Simulation summary

Ba2LuPaO6 (space group I4/m) / r²SCAN / formation energy: -3.65 eV/atom
CsSr2Cl5 (space group Imm2) / r2SCAN+rVV10 / formation energy: -2.73 eV/atom
Na2Au2In (space group R-3m) / r²SCAN / formation energy: -0.29 eV/atom
LiCrGe2O6 (space group C2/c) / r²SCAN / formation energy: -2.06 eV/atom
CoIBr (space group I4_122) / r2SCAN+U+rVV10 / formation energy: -0.43 eV/atom
CoPt3O4 (space group C2/c) / r2SCAN+U / formation energy: -0.57 eV/atom
CaNiF6 (space group P4_2/m), treated as non-magnetic / r²SCAN / formation energy: -2.67 eV/atom
Cs3TlF6 (space group P2_1/c) / r²SCAN / formation energy: -2.65 eV/atom
La2Pt2AsP (space group P-3m1) / r²SCAN / formation energy: -1.50 eV/atom
LiSrNpN3 (space group Cmcm) / r²SCAN / formation energy: -1.20 eV/atom
Rb4ZnFe2GeS8 (space group P2) / r²SCAN / formation energy: -1.05 eV/atom
KB2F7 (space group R-3m) / PBE0 / formation energy: -3.07 eV/atom
K2NiO3 (space group C2/c) / r²SCAN / formation energy: -1.26 eV/atom
Ba2GaSbO6 (space group Fm-3m) / r²SCAN / formation energy: -2.42 eV/atom
SrRuOF4 (space group C2/c) / r²SCAN / formation energy: -2.73 eV/atom
Mg3WN4 (space group Cmcm) / r²SCAN / formation energy: -1.04 eV/atom
KAg4Br5 (space group I-4) / r²SCAN / formation energy: -0.71 eV/atom
MgV7O8 (space group Fm-3m) / r²SCAN / formation energy: -2.30 eV/atom
MnTcO4 (space group P-1) / r2SCAN+U / formation energy: -1.82 eV/atom
SrLa2O3(O2) (space group P6_3/mmc) / r²SCAN / formation energy: -2.99 eV/atom
Ce2CrMoO6 (space group P2_1/c) / r²SCAN / formation energy: -2.95 eV/atom
LiUO3 (space group Cmcm) / r²SCAN / formation energy: -3.08 eV/atom; vs experiment: LiUO3 (R3c): formation enthalpy = -1522.3 kJ/mol (298.15 K)
VIBr (space group Imma) / r2SCAN+U / formation energy: -0.98 eV/atom
ZrMn2FeIr4 (space group I4/mmm) / r²SCAN / formation energy: -0.47 eV/atom